Simulation summary

We ran MACE-MPA-0 (machine-learned potential) on monoclinic Pt2P3N in P21 (uniaxial [010] strain of -4.5%, laterally clamped) (remark: without LO-TO splitting) and found that its highest zone-center phonon is 592 cm⁻¹.
When orthorhombic Sr2InSi in Amm2 is calculated with MS2, the formation energy is -0.42 eV per atom.
We ran PBEsol on cubic CaPdCu4 in F-43m (at the lattice parameters of CaPdAg4) and found that its theoretical band gap is 0.00 eV.
We ran LDA on trigonal Bi2STeBr2 in P3m1 and found that its electron effective mass is 1.42 electron masses.
We ran r²SCAN on tetragonal SrCuIn2Ge in I4mm (remark: doubtful: two programs disagree under PBEsol) and found that its resistivity times mean free path, ρλ (along c) is 51.92 10⁻¹⁶ Ω m².
When rhombohedral ordered HgSe0.4Te0.6 in R3m is calculated with Hartree-Fock, the theoretical band gap is 4.84 eV.
We ran r²SCAN on trigonal Cd3Zn3SeTe5 in P3m1 (1.5 GPa) and found that its volume is 29.9 Å³ per atom.
When monoclinic Pb2Te5 in C2/m is calculated with HSE06 (remark: doubtful: it includes the strain energy of another functional's geometry), the formation energy is -0.14 eV per atom.